Calculated properties

hexagonal Al₅InCaBa₄ (P-6m2, #187) was studied in r2SCAN, where its 400–700 nm absorption cross section per volume of a sphere in water in the small-particle limit equals 18 μm²/μm³ and its 700–1350 nm absorption cross section per volume of a sphere in water in the small-particle limit equals 6.6 μm²/μm³.